Simulation summary

Task: estimate the rev-vdW-DF2 result for Ru(acac)2(CO)2 adsorbed on Ru(10-15) precovered with 5.9 CO per nm² (1.69 nm² cell, acac: acetylacetonate) (remark: this method missed its lab check on clean surfaces; an adsorbed state may be short-lived; it binds differently on the clean surface).
Answer: change in adsorption energy from the clean surface (positive if weaker) 0.76 eV

Task: estimate the optB88-vdW//rev-vdW-DF2 result for Mo((CH3)3CN)2(N(CH3)2)2 adsorbed on Mo(321) precovered with 5.4 CO per nm² (cell cross-section 1.67 nm^2) (remark: the same calculation in rev-vdW-DF2 missed its lab check on clean surfaces; an adsorbed state may be short-lived).
Answer: change in adsorption energy from the clean surface (positive if weaker) 1.16 eV

Q: What does r²SCAN+rVV10//rev-vdW-DF2 give for N2O adsorbed on the Ir(111) surface with 1.9 preadsorbed EtCp ligands per nm² (cell cross-section 1.61 nm^2) (remark: the same calculation in rev-vdW-DF2 missed its lab check on clean surfaces; the clean surface's cell may differ in width)?
A: The change in adsorption energy from the clean surface (positive if weaker) is -0.30 eV.